First-principles data

## Ag₂In₅Sn (Cm, no. 8), (010) surface plane, film thickness 4.8 Å
PBEsol results
nearest-neighbor distance averaged over all atoms: 2.906 Å
separation of the film's two opposite outermost atomic planes: 3.431 Å
smallest interatomic separation: 2.748 Å

## orthorhombic WP, (110) surface plane, film thickness 7.0 Å
r2SCAN results
nearest-neighbor distance averaged over all atoms: 2.369 Å
separation of the film's two opposite outermost atomic planes: 6.858 Å
smallest interatomic separation: 2.298 Å

## CaRuPd2Ga4 (R-3m), neutral Ca vacancy, 32-atom cell, from the pure elements
TM results
remark: doubtful: it includes the strain energy of another functional's geometry
formation enthalpy: 3.28 eV

## BaCaIrGa (R3m, no. 160), (11-20) surface plane, film thickness 6.5 Å
LDA results
mean density of states in a window of roughly ±0.2 eV centred on EF: 0.722 states/eV per atom